Simulation summary

Calculations on the Ta-W-Co compound Ta$_{5}$WCo$_{4}$ (P4/mmm, no. 123) with WC (remark: doubtful: it includes the strain energy of another functional's geometry) yield a formation energy of -0.1 eV per atom.
Calculations on the Y-Ru-Zn compound YRuZn$_{4}$ (F-43m, no. 216) with PET-OMAD-S (machine-learned potential) yield a formation energy of -0.3 eV per atom.
With SCAN, we obtain for ordered Hg$_{0.25}$Cd$_{0.75}$S$_{0.75}$Te$_{0.25}$ (P3m1, no. 156) (remark: doubtful: it includes the strain energy of another functional's geometry) a formation energy of -0.5 eV per atom.
Calculations on TiTa2Mo (F-43m) with hybrid DFT (HSE06) (remark: doubtful: it includes the strain energy of another functional's geometry) yield a formation energy of 0.0 eV per atom.
Calculations on ordered KGaS$_{1.5}$Se$_{0.5}$ (R3m, no. 160) with rev-vdW-DF2 yield a formation energy of -0.6 eV per atom.
With DFT (r2SCAN), we obtain for UZn2Ge2 (I4/mmm) a formation energy of -0.2 eV per atom.
Calculations on the lanthanum cobalt oxide La$_{2}$CoO$_{4}$ (Cmce, no. 64) (ferromagnetically ordered) with TM (remark: doubtful: it includes the strain energy of another functional's geometry) yield a formation energy of -2.8 eV per atom.
With DFT (r2SCAN), we obtain for Cr3Cu (Cmmm) a formation energy of 0.4 eV per atom.
Calculations on InSb$_{3}$S$_{3}$Te$_{3}$ (Pm, no. 6) with rev-vdW-DF2 yield a formation energy of -0.3 eV per atom.
With MACE-MPA-0 (machine-learned potential), we obtain for LaPd3Ni2 (P6/mmm) a formation energy of -0.4 eV per atom.
With DFT (LDA), we obtain for C$_{6}$H$_{7}$ClO$_{3}$ (P1, no. 1) (remark: doubtful: it includes the strain energy of another functional's geometry) a formation energy of -0.4 eV per atom.
Calculations on the Mn-Fe-Cd compound MnFe$_{5}$Cd$_{4}$ (P4/mmm, no. 123) with hybrid DFT (HSE06) (remark: doubtful: it includes the strain energy of another functional's geometry) yield a formation energy of 0.5 eV per atom.
With DFT (r2SCAN), we obtain for the lanthanum zirconium cobalt germanide LaZrCo$_{2}$Ge$_{2}$ (P-3m1, no. 164) a formation energy of -0.6 eV per atom.
Calculations on ordered LiMg$_{0.5}$Zn$_{0.5}$N (R3m, no. 160) with PET-OMat-S (machine-learned potential) yield a formation energy of -0.5 eV per atom.
Calculations on Ga3AlN3P (R3m) with hybrid DFT (HSE06) yield a formation energy of -0.5 eV per atom.
With GAM, we obtain for the cobalt palladium zirconium silicide CoPdZrSi$_{2}$ (C2, no. 5) (remark: doubtful: it includes the strain energy of another functional's geometry) a formation energy of -0.8 eV per atom.